formula; space group; system; method; result
Zr₂InS₃; P-3m1, trigonal; pressure: 0.5 GPa; r²SCAN+rVV10; electronic density of states near the Fermi level (within about 0.2 eV) 0.445 states/eV per atom
Si5CGe4; R3m; +3% uniaxial strain along [1-100], other dimensions held; rev-vdW-DF2; electronic density of states near the Fermi level (within about 0.2 eV) 0.051 states/eV per atom
NiCuAl₄; P4/mmm, tetragonal; -; WC; electronic density of states near the Fermi level (within about 0.2 eV) 0.342 states/eV per atom
PdCuSnBi; P3m1, trigonal; -; rev-vdW-DF2; "electronic density of states near the Fermi level (within about 0.2 eV) 0.409 states/eV per atom; average v_F 9.160 10⁵ m/s"
AlB₂P₂N; P3m1, trigonal; -; r²SCAN; electronic density of states near the Fermi level (within about 0.2 eV) 0.194 states/eV per atom
beta-V₂N; P-31m, trigonal; -; PBEsol; electronic density of states near the Fermi level (within about 0.2 eV) 0.535 states/eV per atom
CoNiCu2; P3m1; -2.4% biaxial strain in the (0001) plane, other dimensions held; PBEsol; "electronic density of states near the Fermi level (within about 0.2 eV) 0.639 states/eV per atom; spin polarization ratio near the Fermi energy -33.60 %; largest on-site spin moment 1.612 μ_B; total energy per atom referenced to zero strain 22.46 meV per atom; average in-plane normal stress (+ tensile, − compressive) -13.65 GPa"
ZrRuN; Pmn2₁, orthorhombic; -; r²SCAN; electronic density of states near the Fermi level (within about 0.2 eV) 0.492 states/eV per atom